DFT results

Q: What does vdW-DF-cx give for a (100) film of TiPt5 (about 10 Å thick, with Ir for the outermost Pt)?
A: The DOS within ~0.2 eV of EF is 1.169 states/eV per atom.